Q: What does TASK give for near-interfacial H_i defect in an a-Al2O3/a-SiO2 stack (2.6 Å from interface 1 in a-Al2O3, bonded to 1 O for q = +1 and to 2 Al for q = -1) (remark: one site in one model; a metastable level in HSE06; includes a wider rearrangement of the stack; the H stays a proton, with its electrons on the stack's own atoms; the same calculation in HSE06 missed its lab check)?
A: The (+1/0) charge transition level above the VBM of amorphous Al2O3 is 4.71 eV.